First-principles data

With r²SCAN, we obtain for PuRuSb in P-62m a density of states at the Fermi level with spin-orbit coupling of 1.06 per eV per atom.

Calculations on MnAg3Au12 intermetallic in No. 123 with r²SCAN yield a density of states at the Fermi level with spin-orbit coupling of 0.29 per eV per atom.